DFT results

Si2GeSn [R3m], Bi substituting for Sn, 1 in 7 by DFT (r2SCAN) → DOS within ~0.4 eV of EF 0.170 states/eV per atom